2H-molybdenum(IV) sulfide (P6_3/mmc), carbon–carbon complex (C_S–C_S), 2H polytype, at the measured lattice, charge -2, D3h symmetry, local vibrational mode: the highest of 4, shared by the defect's C and C
functional: r2SCAN
mode kinetic energy fraction on one of the two defect C atoms: 0.47
fractional contribution to the mode's kinetic energy from the defect's other carbon atom: 0.47
fraction of the mode's kinetic energy on a Mo atom 2.02 Å from the defect's C atom: 0.03
polar angle θ of the displacement relative to c (one C of the two in the defect): 6 deg

amorphous 3:2:1 indium-gallium-zinc oxide, O atom (bonded to 2 In and 1 Ga; 3.22 Å from the defect) at interstitial H (charge +1; as a hydroxyl; nearest metals Ga at 2.4 Å, Ga at 2.6 Å, Ga at 2.6 Å, In at 2.6 Å and In at 2.9 Å)
functional: HSE06 on r2SCAN geometries
remark: such values missed their lab check; a learned potential made the glass
¹⁷O NMR quadrupolar coupling parameter C_Q: 5.16 MHz

B1 lead sulphide, copper interstitial defect
functional: DD-RSH-CAM
remark: a lower state may be missing; this method missed its lab check
upper limit of the stable charge-state range: 1 e
lowest stable defect charge state: 0.00 e

cyclo[CCH2CHCHCHCH2CH2CH](ads) → cyclo[CCHCH2CH2CHCHCHCH](ads) + H(ads) over Al/Cu-terminated θ-CuAl2(101)
functional: harmonic transition-state theory on r2SCAN+rVV10//rev-vdW-DF2
remark: the same calculation in rev-vdW-DF2 missed its lab check on barriers
log10 of the forward rate constant in s⁻¹ at 200 °C: 1.7
log10 of the forward rate constant in s⁻¹ at 300 °C: 3.7
log10 of the forward rate constant in s⁻¹ at 400 °C: 5.1
log10 of the backward rate constant in site⁻¹ s⁻¹ at 300 °C and unit coverages: 4.3

single Sn atom adsorbed on Os(0001)
functional: r2SCAN+rVV10
nearest-neighbor Os distance at the lowest-energy site: 2.76 Å
adsorption height at the most stable site, measured from the clean surface's topmost atom: 2.22 Å
net Bader charge at the lowest-energy adsorption site: 0.47 e
magnitude of the Hirshfeld atomic spin population N↑ − N↓ of the adatom at the minimum-energy site: 0.00 μB
hcp-hollow energy minus fcc-hollow energy: -0.115 eV

scandium trialuminide (Al3Sc) (Pm-3m), Ni substituting for Al at the (111) coherent twin boundary, mirror-related twin domains, vs. its bulk position
functional: RPBE on rescaled r2SCAN geometries (VASP)
remark: not checked against measurements
segregation energy at a site with 8 aluminum and 4 scandium neighbours, 0.0 Å from the fault centre: -0.141 eV
segregation energy at a site with 8 aluminum and 4 scandium neighbours, 2.3 Å from the fault centre: 0.048 eV

magnesium aluminum oxide spinel, aluminum-site tin
functional: HSE06
remark: a charge may not be stable; this method missed its lab check
lowest stable defect charge state: -3 e

gaseous SiH(OH)3, name: trihydroxysilane
functional: G0W0@ωB97X-D3(BJ)//ωB97X-D3(BJ)
remark: not checked against measurements
ionisation energy of occupied level 10, counted from the highest, degenerate levels grouped: 31.6 eV
ionisation energy of occupied level 11, counted from the highest, degenerate levels grouped: 32.3 eV

amorphous SiO2 with 4.1 OH per nm², surface O atom (bonded to H and Si, and to Hf of the adsorbate; donating an H bond to O; 0.4 Å below the adsorbate-free surface's top heavy atom) beside intact adsorbed Hf(OiPr)4, coverage 0.34 per nm²
functional: r2SCAN on r2SCAN+rVV10 geometries
remark: one small patch, and a learned potential made the glass; the surface is metastable, as it has a lower form; at best metastable, as a reacted form is lower
initial-state Bader charge of O (no core hole): -1.49 e
O Bader charge (core-hole state, incl. hole charge): -0.93 e

Al(N(CH3)2)3* → Al(N(CH3)2)2* + N(CH3)2* step on RuAl(100), Al-terminated, with a preadsorbed Ru layer of 22.3 atoms nm⁻², lateral cell area: 1.61 nm²
functional: rev-vdW-DF2
remark: this method missed its lab check on clean surfaces' barriers; the program warned about an electronic state; the search may have missed a lower arrangement of the layer
ETS − EIS, with the adsorbed reactant as initial state: 0.71 eV
Ea,app (from the gas-phase reactant): -3.82 eV
ΔΔE_TS (covered − clean, each vs. gas phase): -1.66 eV

an In vacancy near the interface of Al2O3 on cation-terminated In0.5Ga0.5As(001), 6.4 Å into the In0.5Ga0.5As from interface 2, the lower cation-terminated (001) face of In0.5Ga0.5As against Al2O3, at a site bonded to 4 As
functional: HSE06
remark: one site in one model; a metastable level; this method missed its lab check
E(-1/-2) − EV, with EV of In0.5Ga0.5As: 0.36 eV
(-1/-2) charge transition level below the CBM of In0.5Ga0.5As: 0.16 eV
E(-1/-2) − EV, with EV of amorphous Al2O3: 2.25 eV
E_CBM(a-Al2O3) − ε(-1/-2): 3.19 eV

V_O defect in the vicinity of the interface between HfO2 and the Ga-terminated (001) surface of GaAs, 5.7 Å into the amorphous HfO2 from interface 2, the lower cation-terminated (001) face of GaAs against HfO2, at a site bonded to 3 Hf
functional: HISS
remark: one site in one model; one charge is only metastable; not converged with the cell's size; the same calculation in HSE06 missed its lab check
E(+1/0) − EV, with EV of GaAs: 3.02 eV

tetragonal BaTiO3(001) thin film (space group P4mm) with chromium (001) top and bottom electrodes shorted together, 16 cation planes thick, ending in TiO2 below and BaO above, bcc Cr strained to fit the film, abrupt single-domain model, polarized away from the top interface, reached by spontaneous reversal from the opposite polarity, at the interface that the polarization points away from
functional: r2SCAN+rVV10
remark: not checked against measurements
areal number density of film O to electrode Cr contacts: 6.4 per nm²
min. contact length (film O to electrode Cr): 1.75 Å
average O–Cr contact length (O in the film, Cr in the electrode): 1.75 Å
areal number density of film Ba to electrode Cr contacts: 31.8 per nm²
min. contact length (film Ba to electrode Cr): 2.76 Å
average Ba–Cr contact length (Ba in the film, Cr in the electrode): 3.49 Å

substitutional Ti on one Al site 2.9 Å below the Al-terminated NiAl(100) surface
functional: BEEF-vdW on rescaled rev-vdW-DF2 geometries
remark: the same calculation in rev-vdW-DF2 missed its lab check on pure metals; the clean slab may be magnetic
E_sub (Ti replacing Al, solid Ti and Al as references): 0.40 eV

baddeleyite (zirconium oxide), zirconium-site technetium, charge +1, spin 1, about C1 symmetry, nucleus: Zr with 7 O at 2.04 to 2.28 Å, 3.43 Å from the atom with the most spin
functional: PBEsol on HSE06 geometries
remark: hardly checked against measurements for such a metal; the isotropic part is numerically unsure by about 3 MHz; the isotropic part lacks core polarization
isotropic hyperfine parameter a for zirconium-91: -6.77 MHz

[Ta(C5H8NO4)(OH)4(H2O)] dissolved in water, octahedral, singlet, ligand bound by 1 carboxyl O, protonated at amine N; ligand, in any protonation state: L-glutamate
functional: ωB97M-V/SMD//B3LYP-D4 with no outer waters
highest occupied molecular orbital (HOMO) energy: -10.091 eV
lowest unoccupied molecular orbital (LUMO) energy (state may be diffuse): 0.669 eV
gas-to-solution transfer energy (continuum solvent model): -266.5 kJ/mol
magnitude of the dipole moment: 21.63 D

zirconium orthosilicate (ZrSiO4) (I4_1/amd), fluorine–vacancy complex (F_O–V_O), charge 0, spin 1/2, about Cs symmetry, nucleus: Si with 2 O at 1.68 Å, with the most spin
functional: HSE06
remark: this charge is never the stable one
spin density integrated over the atom's Voronoi cell: 0.348 electrons
site-projected net spin of s character (PAW sphere): 0.002 electrons
p-orbital spin population in the atom's PAW sphere: 0.131 electrons
d-orbital spin population in the atom's PAW sphere: 0.014 electrons

a single Bi adatom at a close-packed step of Pt(100)
functional: r2SCAN+rVV10
remark: this method missed its lab check on metal adatoms; the program warned about an electronic state
adsorption energy at the base of the step, with respect to an isolated atom (negative means binding): -5.288 eV

gallium(III) nitride (GaN), beryllium–calcium complex (Be_Ga–Ca_Ga), total spin moment of 1 μB in the -1 charge state and 0 μB in the -2 charge state
functional: HSE06
remark: the pair isn't bound at some charges; such energies were too low in their lab check
vertical emission energy for radiative electron capture at charge state -1: 1.12 eV
vertical optical ionization energy, electron to the conduction band, initial charge state -2: 2.43 eV
vertical emission energy for recombination of a valence band hole with the defect in charge state -2: 0.78 eV
vertical photoionisation energy for hole release from charge state -1: 2.09 eV

SiH2I2(a) → SiHI2(a) + H(a) on Si-terminated TaSi2(10-12) predosed to a coverage of 6.5 I atoms/nm², lateral cell area: 1.53 nm²
functional: harmonic transition-state theory on RPBE//rev-vdW-DF2
remark: the barrier may be far too high, as the path may not begin at the reactant's lowest pose; the surface itself rearranges; the search may have missed a lower arrangement of the layer; a lower path, on which other bonds change too, may exist; any barrier to entering the layer is left out
log10 of the reactive uptake coefficient at 300 °C, excluding site blocking by the layer: -35.3

uncovered, distorted (100) face of TaN in its cubic phase, surface Ta atom (bonded to 5 N, and to O of the adsorbate; 0.6 Å below the adsorbate-free surface's top heavy atom) beside intact adsorbed AlMe2(OiPr), adsorbate coverage of 0.65 per nm²
functional: r2SCAN ΔSCF on r2SCAN+rVV10 geometries
remark: its lab check passed, but had no case like this; the thin slab distorts; the surface is metastable, as it has a lower form; the slab is probably too thin, so it may be 0.4 eV off
Ta 4f7/2 BE shift from the substrate signal: -0.02 eV
initial-state contribution to the Ta 4f7/2 core-level shift relative to the substrate peak: -0.15 eV
screening component of the substrate-referenced tantalum 4f7/2 binding-energy shift: 0.13 eV

RuO4 on unpassivated GaAs(110), coverage 0.74 × 10¹⁴ cm⁻², molecular state
functional: RPBE-D3//r2SCAN+rVV10
remark: the same calculation in r2SCAN+rVV10 missed its lab check; partly dissociated, with a bond stretched by over 18%; a bond of the surface opens
ΔE_ads (negative means binding): -1.71 eV

reaction SiHCl3* → SiHCl2* + Cl* on Si-terminated tetragonal WSi2(112) precovered with 4.8 CH3 per nm², lateral cell area: 1.24 nm²
functional: RPBE//rev-vdW-DF2
remark: the surface itself rearranges; the layer rearranges into a higher form than its reference, and a lower one may exist; the barrier may be too high, as the path starts above the reactants' lowest state
reverse barrier referenced to the products adsorbed separately: 0.89 eV

amorphous Ga-Zn-O with Ga:Zn = 2:1, Ga atom (bonded to 4 O; 3.70 Å from the defect) at interstitial H (charge -1; as H on metal; nearest metals Ga at 1.6 Å, Zn at 1.8 Å, Zn at 3.0 Å, Ga at 3.4 Å and Ga at 3.4 Å)
functional: r2SCAN
remark: not checked against measurements; a learned potential made the glass; usually not the lowest form at this charge; without the cell's charged background, about 0.2 eV higher per unit of positive charge; with the core hole its sign may differ
initial-state Ga 1s core-level binding energy shift relative to the Ga average in the defect-free film: 0.01 eV
Ga 1s binding energy shift in the initial-state approximation, relative to the same atom without the defect: 0.03 eV